According to HSE06 on r2SCAN+rVV10 geometries, a free-standing (110) film of 6 cation layers cut from tetragonal (P42/nmc) Hf0.5Zr0.5O2 (indexed on a 3.6 × 3.6 × 5.2 Å cell, Hf and Zr in alternate planes, with 2 HCl taken up on each face per 26 Å² cell) (remark: not checked against measurements; the bare film is only metastable; it may have no barrier to the lower form; sensitive to the arrangement of H; only metastable) has a change in ionisation energy from the bare film (from the bulk band edge, mean of both faces) of 0.73 eV.
According to r2SCAN+rVV10, a free-standing (011) film of 8 cation layers cut from polar orthorhombic (Pca21) ZrO2 (polar axis c, with 4 H2O taken up on each face and 1 × (H⁺ taken off on the positive face and H⁺ added on the negative face) per 38 Å² cell) (remark: not checked against measurements; the bare film is only metastable; some molecules are loosely bound and turn easily; sensitive to the arrangement of H) has a change in ionisation energy from the bare film (from the bulk band edge, mean of both faces) of 0.19 eV.